a-GaZnO (Ga:Zn = 1:2), Zn atom (bonded to 3 O; to 4 O without the defect; 2.55 Å from the defect) at an O vacancy holding one H (charge +1; as H on metal; the missing O was bonded to 1 Ga and 2 Zn; nearest metals Ga at 1.8 Å, Zn at 1.9 Å, Zn at 2.6 Å, Zn at 3.4 Å and Ga at 3.4 Å) | r2SCAN (remark: not checked against measurements; a learned potential made the glass; without the cell's charged background, about 0.2 eV higher per unit of positive charge; with the core hole its sign may differ) | initial-state Zn 1s core-level shift (CLS) from the mean Zn binding energy in the defect-free film: 0.93 eV | ΔEB(Zn 1s, initial state) with respect to the same site in the defect-free cell: 1.04 eV